DFT results

compound & symmetry & case & functional & remark & result \\
\hline
Co1 Nb2 S6 & P-1 & temp. 300 K & r2SCAN+rVV10 & - & v_median of heat carriers along the axis of largest κ 2.6 km/s; median phonon scattering time for heat-carrying modes in the direction of best heat conduction 8.9 ps \\
F8 Mg2 Sr1 V1 & Cmmm & - & r2SCAN+U and HSE06 & - & electronic contribution to the dielectric constant 2.06; lattice contribution to the permittivity ε_latt 5.01; refraction index 1.44; birefringence δ 0.042; below-bandgap Fresnel reflectance 0.032; high-frequency polarizability α_∞ 9.86 Å³ per formula unit \\
Ba2MgP2 & Cmc21 & holes & r2SCAN + spin-orbit coupling & - & thermopower S with 1e+18 carriers/cm³ at 900 K 671 uV/K; thermopower S with 1e+19 carriers/cm³ at 900 K 482 uV/K; thermopower S with 1e+20 carriers/cm³ at 900 K 292 uV/K; thermopower S with 1e+21 carriers/cm³ at 900 K 134 uV/K \\
As1 Ba1 F1 & Cmcm & - & r2SCAN + spin-orbit coupling & The undoped crystal's own electrons and holes change the coefficient by 10 μV/K or more up to 10²⁰ per cm³ at 300 K, up to 10²¹ at 600 K and up to 10²¹ at 900 K, and the second set's often at heavier doping and lower temperature too. Those values, of which some even have their sign reversed, hang on the overlap, and on giving electrons and holes the same relaxation time. r2SCAN can close a real gap. HSE06 gives these bands no gap & σ_a/τ (undoped, 300 K) 100 ×10¹⁸ per Ω m s; σ_a/τ (undoped, 600 K) 100 ×10¹⁸ per Ω m s; σ_a/τ (undoped, 900 K) 100 ×10¹⁸ per Ω m s; b-axis electrical conductivity per relaxation time σ/τ of the undoped material at 300 K 0.44 ×10¹⁸ per Ω m s; b-axis electrical conductivity per relaxation time σ/τ of the undoped material at 600 K 0.43 ×10¹⁸ per Ω m s; b-axis electrical conductivity per relaxation time σ/τ of the undoped material at 900 K 0.43 ×10¹⁸ per Ω m s \\
La1 P3 Sr3 & P2₁3 & - & r2SCAN+rVV10 and r2SCAN & - & α_e 1.31; polaronic binding energy of a conduction electron 43 meV; electron polaron effective mass 0.94 m₀; Fröhlich coupling constant α for holes 0.971; E_b (hole polaron) 31 meV; effective mass of the hole polaron 0.57 m₀ \\
B3 La1 O10 Sr4 & Cm & - & r2SCAN & - & wavenumber of the highest-lying longitudinal polar phonon 1323 cm^-1 \\
Ba3 Mn1 O9 Ru2 & P-3m1 & - & r2SCAN+U & - & √⟨u_c²⟩ of Ba at 298 K 0.075 Å; root-mean-square displacement of barium perpendicular to the c axis at 298 K 0.075 Å; √⟨u_c²⟩ of Mn at 298 K 0.073 Å; root-mean-square displacement of manganese perpendicular to the c axis at 298 K 0.075 Å; √⟨u_c²⟩ of Ru at 298 K 0.053 Å; root-mean-square displacement of ruthenium perpendicular to the c axis at 298 K 0.054 Å \\
Sr3V2O6 & P-1 & - & r2SCAN+U & - & r.m.s. amplitude of vibration of strontium parallel to the a axis at 298 K 0.077 Å; root mean square displacement (RMSD) of Sr along the crystallographic b axis at 298 K 0.077 Å; √⟨u_c²⟩ of Sr at 298 K 0.077 Å; r.m.s. amplitude of vibration of vanadium parallel to the a axis at 298 K 0.076 Å; root mean square displacement (RMSD) of V along the crystallographic b axis at 298 K 0.068 Å; √⟨u_c²⟩ of V at 298 K 0.070 Å \\